{"formula": "Al6 As5 P1", "sg": "C222", "xc": "DFT-PBEsol", "static permittivity": 11.4}
{"formula": "Lu2 S3", "sg": "Fddd", "xc": "DFT-PBEsol", "static permittivity": 16.3}
{"formula": "Ga1 In1 O7 Zn4", "sg": "P6₃/mmc", "case": "(11-20) plane strained biaxially by -3.6%", "xc": "DFT-r2SCAN", "static permittivity": 10.2}
{"formula": "Br6 Ir1 Li1 Rb2", "sg": "P-3m1", "case": "(11-20) plane strained biaxially by +1.2%", "xc": "DFT-PBEsol", "static permittivity": 8.4}